Q: What does vdW-DF2 give for a Lu dopant on an Ag site (LuAg) in silver tetracyanoborate (P-43m) (1 out of 4)?
A: The cell spin magnetic moment is 2 Bohr magnetons.

Task: estimate the PBEsol result for a slab cut parallel to the (100) plane of NbW8 (thickness of about 10 Å, with substitution of the outermost W by Mo).
Answer: mean distance to the closest neighbouring atom 2.638 angstrom, z_max − z_min of the atomic positions 7.663 angstrom and substituent–host nearest-neighbor distance in the film 2.544 angstrom

Task: estimate the PBEsol result for S substituting for F (site 2 of 3) in Ba2F5 (Ibam) (1 in 20).
Answer: ΔE_sub -2.93 eV

Task: estimate the GFN1-xTB (tight binding) result for a Te dopant on a Se site (TeSe) in 2H-niobium diselenide (P6_3/mmc) (1 out of 16).
Answer: N(E) within ~0.4 eV of EF 1.125 states/eV per atom

Q: What does HSE06 give for the (100) surface of Zr2AuGe2 (P4/mbm) (thickness t = 13.6 Å)?
A: The calculated Eg is 0.00 eV.

Task: estimate the HSE12 result for a Ca dopant on a Ba site (CaBa) in BaGa3Al4 (P4/mmm) (1 out of 4).
Answer: N(E) within ~0.4 eV of EF 0.204 states/eV per atom

Task: estimate the PBEsol result for the (100) surface of tantalum diboride (I4_1/amd) (thickness t = 9.5 Å).
Answer: N(E) within ~0.2 eV of EF 0.241 states/eV per atom

Task: estimate the r²SCAN result for a neutral native Cu interstitial (Cu_i) in Rb2CuBr3 (Pnma) (48-atom host supercell).
Answer: cell spin magnetic moment 1 Bohr magnetons and largest atomic spin magnetic moment 0.237 Bohr magnetons